Mn12Ge2SnSi [Fm-3] by r2SCAN+rVV10 -> ΔEf -0.07 eV per atom
ordered PbS0.25Se0.5Te0.25 [Cmmm] by optB88-vdW -> calculated largest gap near EF 0.337 eV, calculated energy gap between occupied and unoccupied states 0.337 eV
ordered BeHg0.5Zn0.5Se0.5Te1.5 [Pmm2] by hybrid DFT (HSE06) -> ΔEf -0.48 eV per atom
Zr2CoS4 [Cm], (010) facet, 5.4 Å film by HSE12s (remark: doubtful: the gap is so narrow that the bands may be crossed or inverted) -> calculated energy band gap 0.07 eV
β-HCoO2, Va_{H}⁰, 64-atom cell by DFT (r2SCAN) (remark: doubtful: the cell's symmetry or starting geometry may have kept it from a lower structure) -> highest spin magnetic moment among all atomic sites 0.158 μ_B
HfZrSn [P31m], Nb_{Hf}, 1 in 9 by hybrid DFT (HSE06) -> substitutional energy 0.35 eV
KLiS [P63/mmc], (11-20) facet, 6.2 Å film by DFT-PBEsol -> surface energy γ 0.54 J/m²
Ru12Al2Ga [I4/m] by hybrid DFT (HSE06) -> density of electronic states g(E) within roughly 0.4 eV on either side of the Fermi level 0.823 states/eV per atom
YLuH2O2S2 [Pm] by DFT (r2SCAN) -> K0 78 GPa
AsSeCl [C2/m], sheet, 2 layers by HSE12 -> IP 6.57 eV
Ba2LaTaO6 [R-3], Fe_{Ta}, 1 in 4 by hybrid DFT (HSE06) (remark: doubtful: it includes the strain energy of another functional's geometry) -> substitutional energy 8.15 eV
Cd2Al7GeAs8S2 [Pm], close pair by hybrid DFT (HSE06) (remark: doubtful: it includes the strain energy of another functional's geometry) -> pair interaction energy (negative = attractive) -0.001 eV
InSnI3 [C2/m], (001) facet, 11.6 Å film by HISS+SOC -> calculated energy band gap 2.28 eV
YPo [Fm-3m], (001) facet, 15.6 Å film by DFT (LDA) -> density of electronic states g(E) within roughly 0.2 eV on either side of the Fermi level 0.467 states/eV per atom
Rb3SbF6 [R3], S_{F} (site 1 of 2), 1 in 24 by DFT (r2SCAN) -> net spin magnetisation per cell 1 μ_B, highest spin magnetic moment among all atomic sites 0.257 μ_B
FeNi5 [Cmmm], (010) surface, 10.4 Å film by DFT (r2SCAN) -> density of electronic states g(E) within roughly 0.2 eV on either side of the Fermi level 0.744 states/eV per atom, highest spin magnetic moment among all atomic sites 3.063 μ_B
PdAuAl4 [P4/mmm], (101) facet, 10.3 Å film by hybrid DFT (HSE06) -> density of electronic states g(E) within roughly 0.2 eV on either side of the Fermi level 0.311 states/eV per atom
ScTa2Al4 [I4/mmm], Hf_{Ta}, 1 in 8 by vdW-DF -> density of electronic states g(E) within roughly 0.4 eV on either side of the Fermi level 0.519 states/eV per atom
NbIr4Al5 [P4/mmm], (110) facet, 6.3 Å film by DFT (r2SCAN) -> average distance from each atom to its closest neighbor 2.556 angstrom, geometric slab thickness excluding atomic radii 4.468 angstrom, minimum nearest-neighbour distance 2.483 angstrom
ZnCu3Sn3SiP8 [C2] by DFT (r2SCAN) -> Zn–neighbour distance averaged over the 4 closest atoms 2.345 angstrom, Cu–neighbour distance averaged over the 4 closest atoms 2.274 angstrom
double perovskite MgLa2ZrO6, Ba_{La}, 1 in 8 by hybrid DFT (HSE06) -> calculated largest gap near EF 4.563 eV, calculated energy gap between occupied and unoccupied states 1.388 eV, net spin magnetisation per cell 1 μ_B, highest spin magnetic moment among all atomic sites 0.740 μ_B
Ba2LaAg6 [P6/mmm], (10-10) facet, 21.6 Å film by hybrid DFT (HSE06) (remark: doubtful) -> density of electronic states g(E) within roughly 0.2 eV on either side of the Fermi level 0.492 states/eV per atom
Ca5Pd2 [C2/c] by hybrid DFT (HSE06) -> density of electronic states g(E) within roughly 0.4 eV on either side of the Fermi level 0.486 states/eV per atom
CuGaO2 [Pna21], Pb substituting for Ga, 1 in 8 by DFT (r2SCAN) -> net spin magnetisation per cell 1 μ_B, highest spin magnetic moment among all atomic sites 0.373 μ_B
cubic cerium(IV) oxide, (111) facet, 6.2 Å film by hybrid DFT (HSE06) -> average distance from each atom to its closest neighbor 2.279 angstrom, geometric slab thickness excluding atomic radii 4.560 angstrom, minimum nearest-neighbour distance 2.255 angstrom
Ag2Cu [P4/mmm], N_{i}⁰, 24-atom cell by DFT (r2SCAN) -> largest atomic shift in the host crystal 0.500 angstrom
AgHg2InS4 [Cm], Cu substituting for Hg (site 1 of 2), 1 in 8 by hybrid DFT (HSE06) (remark: doubtful: a missing or small moment may come from starting with too little spin, or none) -> calculated energy gap between occupied and unoccupied states 0.000 eV
CdSn3Se4 [R-3m] by DFT-PBEsol -> K0 60 GPa
MoInF6 [R-3], Nb_{Mo}, 1 in 4 by CAM-B3LYP -> calculated largest gap near EF 5.122 eV, calculated energy gap between occupied and unoccupied states 5.122 eV, net spin magnetisation per cell 11 μ_B, highest spin magnetic moment among all atomic sites 2.024 μ_B
LiCuGa2Se4 [I-42m] by DFT (r2SCAN) -> electron band mass 0.15 mₑ
Sc5HfN6 [C2/m], (010) surface, 9.5 Å film by HSE03 -> density of electronic states g(E) within roughly 0.2 eV on either side of the Fermi level 0.203 states/eV per atom
BaCaPb [P4/nmm], (101) surface, 17.8 Å film by rev-vdW-DF2 -> WF 3.71 eV